| crystal | system | method | remark | initial-state contribution to the Zn 1s binding energy shift from the average over Zn atoms in the defect-free film [eV] | Zn 1s BE shift (initial state only, same atom, defective minus pristine) [eV] |
|---|---|---|---|---|---|
| non-crystalline InGaZnO₄ formed by cooling at 270 kelvin per picosecond | Zn atom (neighbours O at 1.93, 2.00 and 2.04 Å; H at 1.69 Å; nearest metal Zn at 2.83 Å; 1.64 Å from the defect) at an O vacancy holding one H (charge +1; as H on metal; the missing O was bonded to 1 In, 1 Ga and 2 Zn; nearest metals Zn at 1.6 Å, In at 2.2 Å, Zn at 2.6 Å, Ga at 3.1 Å and In at 3.4 Å) | r2SCAN | not checked against measurements; a learned potential made the glass; includes a lasting rearrangement of the glass; without the cell's charged background, about 0.2 eV higher per unit of positive charge; with the core hole its sign may differ | 0.40 | 0.36 |